DFT results

HfZr$_{2}$TaSe$_{8}$ (P2/m), neutral hafnium-on-zirconium antisite defect (site 2 of 2), supercell size: 24 atoms
functional: HSE12
electronic density of states near the Fermi level (within about 0.4 eV): 0.219 states/eV per atom

SrCo$_{2}$Ga$_{3}$ (Cmcm)
functional: optB86b-vdW
electronic density of states near the Fermi level (within about 0.4 eV): 0.738 states/eV per atom

HfNi$_{2}$B$_{2}$ (I4/mmm), zirconium-for-hafnium substitution, sublattice concentration 1/5
functional: r²SCAN
electronic density of states near the Fermi level (within about 0.4 eV): 0.517 states/eV per atom

Ga$_{2}$AlN$_{2}$P (P3m1), neutral vacancy on the gallium sublattice (next to 1 N), supercell size: 24 atoms
functional: GGA-PBEsol
electronic density of states near the Fermi level (within about 0.4 eV): 0.138 states/eV per atom

Ti$_{3}$Pd$_{5}$ (P4/mmm), niobium-for-titanium substitution (next to 9 Pd and 5 Ti), sublattice concentration 1/12
functional: HSE
remark: doubtful: this method may have relaxed the cell to another structure than the given one
electronic density of states near the Fermi level (within about 0.4 eV): 0.474 states/eV per atom

SnW$_{2}$MoS$_{8}$ (Pmm2), indium-for-tungsten substitution (site 1 of 2), sublattice concentration 1/4
functional: r²SCAN+D3(BJ)-ATM
electronic density of states near the Fermi level (within about 0.4 eV): 0.381 states/eV per atom

Ir$_{3}$S$_{8}$ (R$\bar{3}$), chlorine-for-sulfur substitution (4-fold site), sublattice concentration 1/24
functional: HSE
electronic density of states near the Fermi level (within about 0.4 eV): 0.025 states/eV per atom

TiMoSeTe$_{3}$ (P$\bar{1}$), neutral copper interstitial, supercell size: 24 atoms
functional: r²SCAN
remark: doubtful: the average over energy may be far from the value at the Fermi level itself, and can even change the other way
electronic density of states near the Fermi level (within about 0.4 eV): 0.478 states/eV per atom

Ge3Si8C (Cm)
functional: GGA-PBEsol
electronic density of states near the Fermi level (within about 0.4 eV): 0.089 states/eV per atom

RhRu$_{6}$ (C2/m)
functional: r²SCAN+SOC
electronic density of states near the Fermi level (within about 0.4 eV): 1.034 states/eV per atom

Hf$_{2}$TaNb$_{3}$C$_{6}$ (P$\bar{3}$m1), neutral tantalum-on-hafnium antisite defect, supercell size: 36 atoms
functional: HSE
electronic density of states near the Fermi level (within about 0.4 eV): 0.264 states/eV per atom

Sr$_{3}$NiAl$_{3}$Ge$_{2}$ (P31m), neutral vacancy on the aluminum sublattice, supercell size: 27 atoms
functional: AM05
electronic density of states near the Fermi level (within about 0.4 eV): 0.503 states/eV per atom

SnGe (Cm), neutral Ge vacancy (next to 2 Ge and 2 Sn), 36-atom cell
functional: r²SCAN
electronic density of states near the Fermi level (within about 0.4 eV): 0.218 states/eV per atom

BaCa$_{3}$Al$_{8}$ (Cm), zinc-for-aluminum substitution (site 2 of 4), sublattice concentration 1/24
functional: r²SCAN
electronic density of states near the Fermi level (within about 0.4 eV): 0.480 states/eV per atom

BaMgAu$_{2}$Ga (I$\bar{4}$m2), silver-for-gold substitution, sublattice concentration 1/10
functional: AM05
electronic density of states near the Fermi level (within about 0.4 eV): 0.517 states/eV per atom

Ba4Cu3O6Se (Im-3m), neutral Se-on-Cu antisite, 28-atom cell
functional: AM05
electronic density of states near the Fermi level (within about 0.4 eV): 0.185 states/eV per atom

TiAl3-type Pd3In (I4/mmm), Sc substituting for Pd (site 2 of 2), 1 in 24
functional: GGA-PBEsol
electronic density of states near the Fermi level (within about 0.4 eV): 0.450 states/eV per atom

Si2GeSn (R-3m), In substituting for Si (next to 1 Si and 3 Sn), 1 in 16
functional: HSE
electronic density of states near the Fermi level (within about 0.4 eV): 0.072 states/eV per atom

Sr$_{2}$ZnIn$_{2}$ (C2/m)
functional: vdW-DF3-opt1
electronic density of states near the Fermi level (within about 0.4 eV): 0.682 states/eV per atom

Ta$_{5}$C$_{2}$N$_{3}$ (Cm), neutral vacancy on the tantalum sublattice (site 1 of 5), supercell size: 30 atoms
functional: vdW-DF3-opt1
electronic density of states near the Fermi level (within about 0.4 eV): 0.425 states/eV per atom

BaMnFeP$_{2}$ (I$\bar{4}$m2), sulfur-for-phosphorus substitution, sublattice concentration 1/10
functional: r²SCAN
remark: doubtful
electronic density of states near the Fermi level (within about 0.4 eV): 0.473 states/eV per atom
electron spin polarization in an energy window around E$_{F}$: 39.10 %
cell spin magnetic moment: 5.648 Bohr magnetons
largest local magnetic moment (spin contribution): 3.710 Bohr magnetons

Z phase (NbCrN)
functional: HSE
electronic density of states near the Fermi level (within about 0.4 eV): 0.289 states/eV per atom

Ba$_{2}$NiCu (R3m)
functional: GGA-PBEsol
electronic density of states near the Fermi level (within about 0.4 eV): 0.843 states/eV per atom

Ca$_{2}$Au$_{3}$Zn$_{6}$ (P31m), neutral zinc-on-gold antisite defect, supercell size: 33 atoms
functional: optB88-vdW
electronic density of states near the Fermi level (within about 0.4 eV): 0.410 states/eV per atom

Ni$_{2}$Si$_{3}$ (P6$_{3}$/mmc), platinum-for-nickel substitution, sublattice concentration 1/12
functional: r²SCAN
electronic density of states near the Fermi level (within about 0.4 eV): 0.262 states/eV per atom

SrLaAuIn (F-43m), Ba substituting for La, 1 in 8
functional: WC
electronic density of states near the Fermi level (within about 0.4 eV): 0.684 states/eV per atom

Cu$_{6}$ZnO$_{8}$ (Fm$\bar{3}$m)
functional: GGA-PBEsol
electronic density of states near the Fermi level (within about 0.4 eV): 0.468 states/eV per atom

Hf$_{3}$Zr$_{3}$MnSn$_{2}$ (P$\bar{6}$2m), arsenic-for-tin substitution, 16.7% As-doped
functional: r²SCAN+rVV10
electronic density of states near the Fermi level (within about 0.4 eV): 0.924 states/eV per atom

Nb3S4 (P-3m1), Zr substituting for Nb (site 1 of 2), 1 in 12
functional: HSE06+D3(BJ)
electronic density of states near the Fermi level (within about 0.4 eV): 0.187 states/eV per atom

Au3Cu2 (I4/mmm)
functional: DFT-LDA
remark: doubtful
electronic density of states near the Fermi level (within about 0.4 eV): 0.245 states/eV per atom

TiMn2Co6As6 (R-3)
functional: r²SCAN
electronic density of states near the Fermi level (within about 0.4 eV): 0.671 states/eV per atom
electron spin polarization in an energy window around E$_{F}$: -12.87 %
largest local magnetic moment (spin contribution): 3.959 Bohr magnetons
energy of mixing ΔE$_{mix}$ (reference states: TiCo$_{2}$As$_{2}$ and MnCo$_{2}$As$_{2}$, both in space group P$\bar{3}$m1): 0.903 meV/atom

AgAu$_{2}$Ge (Cmcm)
functional: GGA-PBEsol
electronic density of states near the Fermi level (within about 0.4 eV): 0.314 states/eV per atom
energy of mixing ΔE$_{mix}$ (reference states: Ag$_{3}$Ge and Au$_{3}$Ge, both in space group P63/mmc): -30.68 meV/atom